At the DD-RSH-CAM level, 2H-WTe<sub>2</sub> (at 1 gigapascals) shows a median of the optical transition energies of 3.966 eV. At the GGA-PBEsol level, orthorhombic Cs<sub>4</sub>Au<sub>2</sub>PBi (Amm2) (cell parameters taken from Cs<sub>4</sub>Ag<sub>2</sub>PBi) shows a median of the optical transition energies of 2.930 eV. At the GGA-PBEsol level, monoclinic Pb<sub>5</sub>Mg<sub>2</sub>S<sub>5</sub>Se<sub>2</sub> (Cm) (cell parameters taken from Mg<sub>2</sub>Cd<sub>5</sub>S<sub>5</sub>Se<sub>2</sub>) shows a median of the optical transition energies of 3.058 eV. According to HSEsol, orthorhombic ReTaTe<sub>4</sub> (Pmmn) has a median of the optical transition energies of 3.520 eV. According to Hartree-Fock, CaNbVO6 (Cm) (+3% shear strain between [010] and [100]) has a median of the optical transition energies of 17.75 eV. At the r²SCAN level, orthorhombic Sr<sub>2</sub>Cs<sub>4</sub>Cl<sub>4</sub>IBr<sub>3</sub> (Amm2) shows a median of the optical transition energies of 9.666 eV. According to HSE06+BSE, rhombohedral SnLiNaTeO<sub>6</sub> (R3) has a median of the optical transition energies of 9.013 eV. At the LDA level, Kr (Fm-3m) shows a median of the optical transition energies of 12.05 eV and an energy with respect to the hexagonal close-packed structure of 0.01 meV per atom.